Computed values

Calculations on HfV2Te4 in Cm with DFT (LDA) (remark: doubtful: it includes the strain energy of another functional's geometry) yield an enthalpy of formation of -0.37 eV/atom.